Task: estimate the N12-SX result for the Mg4VO5 (001) surface (I4/m) (film thickness 4.2 Å) (remark: not the ground state).
Answer: electron affinity 1.34 eV

Task: estimate the HISS result for the (110) surface of SrSbS2I (P21/m) (16.8 Å film) (remark: doubtful: the cells may differ in a second way, such as a distortion that only some of them made, so their differences needn't come from the stated change).
Answer: computed band gap 2.93 eV

Task: estimate the DD-r²SCANH result for LiCuAl2Se4 (I-42m).
Answer: computed widest gap near the Fermi level 2.916 eV and computed gap between filled and empty levels 2.916 eV

Q: What does HSE06+D3(BJ) give for As substituting for S (site 6 of 8) in HfTi2SnS8 (P3m1) (1 in 24)?
A: The computed widest gap near the Fermi level is 0.262 eV and the computed gap between filled and empty levels is 0.000 eV.

Task: estimate the r²SCAN0 result for W substituting for Mo (site 1 of 2) in Mg3MoO6 (R-3) (1 in 4).
Answer: computed widest gap near the Fermi level 4.938 eV and computed gap between filled and empty levels 4.938 eV

Q: What does r²SCAN give for Sr3CaFe4O12 (Amm2)?
A: The density of states within about 0.4 eV of the Fermi level is 0.158 states/eV per atom, the spin polarisation near the Fermi level is 3.62 % and the largest spin moment on one atom is 3.261 μB.

Task: estimate the HSE result for the MgMnBi2S4Br2 (110) surface (C2/m) (film thickness 11.1 Å) (remark: not the ground state).
Answer: electron affinity 3.84 eV

Q: What does r²SCAN give for Zn_Cd in Cd2GeAs4 (Pnma) (1 of 8 replaced)?
A: The lattice constant a is 7.243 Å, the lattice constant b is 7.471 Å, the lattice constant c is 12.62 Å, the mean distance from the doped site to its 4 nearest neighbours is 2.556 Å and the change in volume per atom is -1.618 %.